DFT results

formula; space group; method; electronic DOS in a window of about ±0.2 eV centered on the Fermi energy [states/eV per atom]; spin polarization around the Fermi energy [%]; maximum spin magnetic moment on a single atom [Bohr magnetons]
LaMn4Si4Y; Cmmm, #65; r2SCAN; 0.573; -35.31; 2.477